Computed values

Calculations on Nb$_{2}$B$_{3}$ (Cmcm) with r2SCAN meta-GGA (remark: metallic, and in good metals electrons carry most of the heat) yield an electronic thermal conductivity by Wiedemann Franz at 300 K of 62 W/(m K), a bulk over shear modulus of 1.31, a longitudinal sound speed of 8.99 km/s, a transverse sound speed of 5.54 km/s, a mean sound speed of 6.11 km/s, a Debye temperature of 842 K and a minimum lattice thermal conductivity of 2.4 W/(m K).